Cu2Si (space group P-62m, no. 189) | DFT-r2SCAN | bulk elastic modulus 151 GPa
La3Al4Si6 (space group P-3m1, no. 164) | DFT-r2SCAN | bulk elastic modulus 78 GPa
Fe2Pd6B (space group Fm-3m, no. 225) | DFT-r2SCAN | bulk elastic modulus 178 GPa
Y3Ga2Al7 (space group Cmmm) | DFT-r2SCAN | bulk elastic modulus 80 GPa
Hf4MnIn3 (space group P4/mmm, no. 123) | DFT-r2SCAN | bulk elastic modulus 104 GPa
ZnC6H2O4N2·2H2O (space group P-1, no. 2) | r²SCAN+rVV10 | bulk elastic modulus 32 GPa
BaSr3O4 (space group Pm-3m, no. 221) | DFT-r2SCAN | bulk elastic modulus 88 GPa
Y6IrBi2 (space group P-62m, no. 189) | r²SCAN+rVV10 | bulk elastic modulus 67 GPa
La4Pd3Cu (space group Pmm2, no. 25) | DFT-r2SCAN | bulk elastic modulus 64 GPa
NiPdO3 (space group R-3, no. 148) | r²SCAN+U | bulk elastic modulus 200 GPa
Y4MgAg3 (space group Pmmm, no. 47) | DFT-r2SCAN | bulk elastic modulus 63 GPa
Sc2Rh6C (space group Fm-3m) | DFT-r2SCAN | bulk elastic modulus 222 GPa
Ti6ZnBi2 (space group P-62m) | DFT-r2SCAN | bulk elastic modulus 104 GPa
Ru2WGa (space group P4/mmm, no. 123) | DFT-r2SCAN | bulk elastic modulus 276 GPa
Ca2Rh3IrGa4 (space group P-4m2) | DFT-r2SCAN | bulk elastic modulus 118 GPa
V2O3 (vanadium(III) oxide) (space group P1, no. 1) | r²SCAN+U | bulk elastic modulus 164 GPa [measured: V2O3 (α-Al2O3 type (trigonal), R-3c): bulk modulus 167.82 GPa (single crystal, 298 K, isothermal, Hill average, ultrasonic pulse)]
CaSc2Cu3 (space group P4/mmm, no. 123) | DFT-r2SCAN | bulk elastic modulus 71 GPa
PdAgAuAl (space group P4mm, no. 99) | DFT-r2SCAN | bulk elastic modulus 137 GPa
PtCr2Te6 (space group P-31m) | r²SCAN+rVV10 | bulk elastic modulus 39 GPa
Rb2Tl2PdO6 (space group C2/m, no. 12) | DFT-r2SCAN | bulk elastic modulus 73 GPa
Co2PdSe4 (space group Fd-3m, no. 227) | DFT-r2SCAN | bulk elastic modulus 107 GPa
BaAg2Si2 (space group I4/mmm, no. 139) | DFT-r2SCAN | bulk elastic modulus 70 GPa
NaMg2TcN4 (space group Pmn2_1, no. 31) | DFT-r2SCAN | bulk elastic modulus 99 GPa
TiNbS4 (space group C2/m, no. 12) | r²SCAN+rVV10 | bulk elastic modulus 46 GPa